Computed values

We ran r²SCAN+rVV10 on BaHo2S4 (Pnma) and found that its dNN(Ho–S) is 2.68 Å and its dNN(Ba–S) is 3.17 Å.
We ran DFT (r2SCAN) on Bi2Cu2O2SeS (P4mm) and found that its valence-band separation Ev1 − Ev2 is 0.00 eV.
We ran DFT (r2SCAN) on Ba2AgMoO6 (C2/m) and found that its formation energy is -2.24 eV atom⁻¹.
We ran r²SCAN+rVV10 on Ba2CeBe2As4 (C2/m) and found that its formation energy is -1.08 eV atom⁻¹.
When NaZnAlF6 (P-31c) is calculated with DFT (r2SCAN), the electron effective mass is 0.60 mₑ.
We ran r²SCAN+rVV10 on KTc2Cl11 (P-1) and found that its DOS(EF) is 0.50 per eV per atom.
We ran DFT (r2SCAN) on BaCu5Ga2 (Immm) and found that its average Bader charge of Ba is 1.20 e, its average Bader charge of Cu is -0.21 e and its average Bader charge of Ga is -0.07 e.
We ran DFT (r2SCAN) on LaIr2SnAs (P4/nmm) and found that its absorption cross section per unit volume of a small sphere in water from 400 to 700 nm is 15 μm²/μm³ and its absorption cross section per unit volume of a small sphere in water from 700 to 1350 nm is 6.3 μm²/μm³.
We ran r²SCAN+U on Tl2PbNp3O12 (C2/m) and found that its distance to the convex hull is 115 meV atom⁻¹ and its density is 8.17 g/cm^3.
We ran hybrid DFT (HSE06) on CdPaF6 (Fm-3m) and found that its largest unsigned sphere-projected magnetic moment among protactinium sites is 0.79 μ_B.
We ran r²SCAN+rVV10 on Y3AsTe2 (P-3m1) and found that its wavelength at the reflectance minimum is 670 nm and its reflectance at the local minimum of the reflection spectrum is 10 %.
When La2YCoIn (P4/mmm) is calculated with DFT (r2SCAN), the absolute value of the nuclear quadrupole coupling constant of indium is 18.3 MHz and the frequency of the uppermost In NQR line is 3.05 MHz.
When Cs2RbNdF6 (P21/c) is calculated with DFT (r2SCAN), the formation energy is -3.50 eV atom⁻¹.
When Rb3KTc2O8 (P-3m1) is calculated with DFT (r2SCAN), the average volume per atom is 19.7 Å^3/atom.
When HfP2S7 (Fddd) is calculated with r²SCAN+rVV10, the single-crystal elastic constant C44 is 19.1 GPa, the single-crystal elastic constant C55 is 12.6 GPa and the single-crystal elastic constant C66 is 12.1 GPa.
We ran DFT (r2SCAN) on YScPt2 (P21/m) and found that its calculated energy gap including spin-orbit interaction is 0.00 eV.
We ran r²SCAN+rVV10 on Cs5SiP3 (Pnma) and found that its formation energy is -0.58 eV atom⁻¹.
We ran DFT (r2SCAN) on BaSr4Au2 (P21/m) and found that its mean Ba Bader volume is 44.1 Å³, its mean Sr Bader volume is 32.9 Å³ and its mean Au Bader volume is 56.6 Å³.
When Co6CuP4 (P-6m2) is calculated with DFT (r2SCAN), the volume dependence of the magnetic moment, ∂ln m/∂ln V is 3.58 and the K is 225 GPa.
When K2PtCl4F2 (I4/mmm) is calculated with r²SCAN shifted to the HSE06 gap, the n∞ is 1.78, the ε∞ is 3.18, the index of refraction n for 589 nm light is 1.83, the birefringence in the long-wavelength limit is 0.188, the birefringence (λ = 589 nm) is 0.222 and the Abbe coefficient is 23.
We ran r²SCAN shifted to the HSE06 gap on Tl2AlF5 (Cmcm) and found that its threshold energy for direct absorption of 1 per micrometer is 5.09 eV, its calculated blueshift of the absorption onset from the bandgap is 0.18 eV, its threshold energy for direct absorption of 10 per micrometer is 5.48 eV, its 589 nm absorption coefficient due to k-conserving transitions is 0.00 per μm and its ideal PCE at 0.5 μm absorber thickness (direct transitions only) is 0.0 %.
We ran DFT (r2SCAN) on AcCuZnP2 (P3m1) and found that its VBM-referenced center of mass of the occupied Zn 3d partial DOS is -7.68 eV, its P 3p orbital occupancy per atom is 4.2 and its VBM-referenced center of mass of the occupied P 3p partial DOS is -3.20 eV.
When RbLiOs2O8 (C2/m) is calculated with DFT (r2SCAN), the electron effective mass is 5.30 mₑ.
When AsP (P21/m) is calculated with r²SCAN+rVV10, the K/G is 1.24, the longitudinal wave velocity is 3.93 km/s, the transverse acoustic velocity is 2.45 km/s, the average elastic wave velocity vm is 2.70 km/s, the Debye temperature θD is 280 K and the minimum lattice thermal conductivity is 0.60 W/m-K.
We ran r²SCAN+U on NiFeIrO6 (P-31c) and found that its magnetic moment per atom is 0.55 μB per atom.
We ran DFT (r2SCAN) on La2FeSi2 (C2/m) and found that its principal EFG component Vzz at the Fe site is -1.94 ×10²¹ V/m² and its asymmetry parameter of the electric field gradient at Fe is 0.80.
We ran DFT (r2SCAN) on WNi5Pt6 (Immm) and found that its magnetic moment per atom is 0.17 μB per atom.
We ran r²SCAN+rVV10 on BaBS3 (P1) and found that its B0 is 31 GPa.
When AlCrO2Cl2 (Pmm2) is calculated with r²SCAN+U+rVV10 shifted to the HSE06 gap, the n∞ is 1.88, the ε∞ is 3.55, the index of refraction n for 589 nm light is 1.92, the birefringence in the long-wavelength limit is 0.097, the birefringence (λ = 589 nm) is 0.092 and the Abbe coefficient is 31.
We ran r²SCAN+rVV10 on C11H20AuClN2 (C2/c) and found that its distance to the convex hull is 125 meV atom⁻¹, its crystal binding energy relative to isolated atoms is 4.34 eV atom⁻¹, its density is 2.09 g/cm^3 and its spin-orbit-corrected formation energy per atom is -0.156 eV atom⁻¹.
We ran DFT (r2SCAN) on Sr4CaYCu4Ga2O14 (C2) and found that its maximum sphere-projected spin moment is 0.28 μ_B, its mean spin-splitting energy over the uppermost 1 eV of the occupied bands is 0.004 eV, its average spin splitting within 1 eV above the conduction band minimum is 0.00 eV and its altermagnetic stabilisation energy, min E_other − min EAM is 0.0 meV per magnetic atom.
We ran DFT (r2SCAN) on the 119Sn Mössbauer spectrum of Cu2PdSn (Pmmn) and found that its isomer shift (IS) at the Sn site relative to CaSnO3 or SnO2 is 1.54 mm/s, its QS(Sn) is -0.32 mm/s, its principal EFG component Vzz at the Sn site is 3.72 ×10²¹ V/m² and its asymmetry parameter of the electric field gradient at Sn is 0.57.